compound & case & functional & remark & ΔE$_{elec}$ of the product complex vs. separated reactants [kJ mol⁻¹] \\
\hline
Si–O bond-breaking reaction of the SiO$_{2}$ model cluster Si(OH)$_{2}$F-OSiH$_{3}$ with HF and H$_{3}$PO$_{4}$ in water & reactants plus 3 explicit H2O, preformed etchant complex conc. 1 M, associative mechanism & ωB97M-V/SMD//B3LYP-D4 & this method missed its lab check & -38.9 \\